Simulation summary

Within rev-vdW-DF2, PAsO4 (Pnma, No. 62) ((100) biaxial strain, ε_∥ = -3%, ε_⊥ = 0) is found to have a mean electron effective mass of 1.13 electron masses.